[HSE06+D3(BJ)] TaW₃S₇Se in Pm, phosphorus-for-sulfur substitution (site 5 of 7), 1 in 28: DOS near EF (about ±0.4 eV) = 0.180 states/eV per atom
[PBEsol] ZrS in P4/nmm, Ti substituting for Zr, 1 in 16: DOS near EF (about ±0.4 eV) = 0.607 states/eV per atom
[HSE12] In₆P₂As₃Sb in P2/m: DOS near EF (about ±0.4 eV) = 0.361 states/eV per atom
[mTASK] RhCu₂Zn₅ in C2/m, neutral rhodium vacancy defect, 32-atom cell: DOS near EF (about ±0.4 eV) = 0.246 states/eV per atom
[PBEsol] Ti2MnFeRh2Al2 in P-4m2, neutral Al vacancy, 32-atom cell: DOS near EF (about ±0.4 eV) = 0.765 states/eV per atom, spin polarization around the Fermi energy = -20.10 %, total spin magnetic moment of the cell = 5.877 μ_B, maximum atom-resolved spin moment = 2.838 μ_B
[LDA] IrCo3Te8 in C2/m: DOS near EF (about ±0.4 eV) = 0.612 states/eV per atom
[HSE06] TaNbMoRh in F4̄3m, iridium-for-rhodium substitution, 1 in 8: DOS near EF (about ±0.4 eV) = 0.720 states/eV per atom
[r2SCAN+rVV10] LuMn₄Al₈ in C2/m, lead-for-aluminum substitution (14-fold site), 1 in 16: DOS near EF (about ±0.4 eV) = 0.564 states/eV per atom
[PBEsol] Sc₂Hf₃N₄ in P3̄m1: DOS near EF (about ±0.4 eV) = 0.328 states/eV per atom
[HISS] AgF₃ in Im3̄, oxygen-for-fluorine substitution, 1 in 24: DOS near EF (about ±0.4 eV) = 0.172 states/eV per atom
[HSE03] LaCuO₃ in R3̄c: DOS near EF (about ±0.4 eV) = 0.200 states/eV per atom
[MS1] Pt₃Sn₄ in R3̄m: DOS near EF (about ±0.4 eV) = 0.323 states/eV per atom